hydroxylated m-ZrO2(-111) slab with 4.5 bridge-bonded OH per nm² of surface, surface O atom (bonded to 3 Zr, and to W of the adsorbate; 0.8 Å below the adsorbate-free surface's top heavy atom) beside intact adsorbed WF6, surface coverage 0.75 nm⁻²; r2SCAN+rVV10 (remark: a bond of the surface opens); shortest bond length O-Zr: 2.31 Å; longest bond length O-Zr: 2.40 Å; bond length O-W (to the adsorbate): 1.96 Å